Calculated properties

formula & symmetry & functional & result \\
\hline
IrV2Se6 & P-1 & r²SCAN+rVV10 & monolayer work function 5.49 eV; net magnetic moment of the monolayer 2 μB per formula unit; monolayer thickness excluding van der Waals radii 3.61 angstrom; repeat distance per layer in the bulk 6.12 angstrom; minimum interatomic separation between neighbouring layers 3.53 angstrom \\
LiSc3Br8 (lithium scandium bromide) & R-3m & r²SCAN+rVV10 & monolayer work function 3.81 eV; net magnetic moment of the monolayer 2 μB per formula unit; monolayer thickness excluding van der Waals radii 3.26 angstrom; layer strain upon isolation from the bulk 0.0 %; repeat distance per layer in the bulk 6.38 angstrom; minimum interatomic separation between neighbouring layers 3.88 angstrom \\
Ca4SiN & Cmcm & r²SCAN+rVV10 & monolayer work function 2.81 eV; net magnetic moment of the monolayer 0.98 μB per formula unit; monolayer thickness excluding van der Waals radii 6.48 angstrom; repeat distance per layer in the bulk 9.27 angstrom; minimum interatomic separation between neighbouring layers 3.71 angstrom \\
Fe2TaS3 (iron tantalum sulfide) & P2_1/m & r²SCAN+rVV10 & monolayer work function 4.95 eV; net magnetic moment of the monolayer 4.95 μB per formula unit; monolayer thickness excluding van der Waals radii 3.36 angstrom; repeat distance per layer in the bulk 6.01 angstrom; minimum interatomic separation between neighbouring layers 3.48 angstrom \\
AmSe2I2 & P-1 & r²SCAN+rVV10 & monolayer work function 5.95 eV; net magnetic moment of the monolayer 5 μB per formula unit; monolayer thickness excluding van der Waals radii 4.44 angstrom; repeat distance per layer in the bulk 6.98 angstrom; minimum interatomic separation between neighbouring layers 3.67 angstrom \\
CuMnO2F2 & Cmmm & r²SCAN+U+rVV10 & monolayer work function 6.91 eV; net magnetic moment of the monolayer 4 μB per formula unit; monolayer thickness excluding van der Waals radii 2.52 angstrom; repeat distance per layer in the bulk 3.79 angstrom; minimum interatomic separation between neighbouring layers 2.50 angstrom \\
TaVS4 & P2/m & r²SCAN+rVV10 & monolayer work function 5.82 eV; monolayer thickness excluding van der Waals radii 2.95 angstrom; layer strain upon isolation from the bulk 0.0 %; repeat distance per layer in the bulk 5.98 angstrom; minimum interatomic separation between neighbouring layers 3.56 angstrom \\
CuPtS4 & C2/c & r²SCAN+rVV10 & monolayer work function 5.30 eV; monolayer thickness excluding van der Waals radii 2.72 angstrom; repeat distance per layer in the bulk 4.38 angstrom; minimum interatomic separation between neighbouring layers 3.18 angstrom \\